Simulation summary

crystal	space group	system	method	calculated minimum direct energy gap [eV]
Li2ScYS4	C2/m, No. 12	on the lattice of Li2ScBiS4	GW (G0W0@PBE)	3.501
ordered Mg0.25Cd0.25Zn0.5O	Cm, No. 8	+3% uniaxial strain along [010]	PW91	0.947
ordered RbO3I0.5Br0.5	R3m, No. 160	+1% biaxial strain in the (10-10) plane	r2SCAN meta-GGA	3.843
anhydrite (CaSO4)	-	-0.8% biaxial strain in the (001) plane	DFT (PBEsol)	6.653